Simulation summary

A neutral Ga vacancy (VGa) in cubic GaMn2W (Fm-3m) (32-atom cell, from the pure elements) was studied in PET-OMat-S (machine-learned potential), where its formation energy equals 3.2 eV.

Within DFT (PBEsol), CoPd2Pt (R3m) is found to have a density of states within about 0.4 eV of the Fermi energy of 1.198 states/eV per atom, a spin polarization near E_F of -36.81 % and a maximum local spin moment of 1.996 Bohr magnetons.